{"compound": "SrMo(BO3)2", "space_group": "#148", "method": "r²SCAN+U", "n(Mo 4d) per atom summed over filled states": 3.7, "DOS-weighted average of E − E_VBM over occupied Mo 4d states [eV]": -3.65, "n(B 2p) per atom summed over filled states": 1.0, "DOS-weighted average of E − E_VBM over occupied B 2p states [eV]": -5.60, "n(O 2p) per atom summed over filled states": 5.0, "DOS-weighted average of E − E_VBM over occupied O 2p states [eV]": -3.93}
{"compound": "Ba3SrMg2Te2O12", "space_group": "#160", "method": "r²SCAN", "rate of change of the band gap with pressure [meV/GPa]": 59.2, "computed band gap volume deformation potential [eV]": -7.59, "B [GPa]": 128}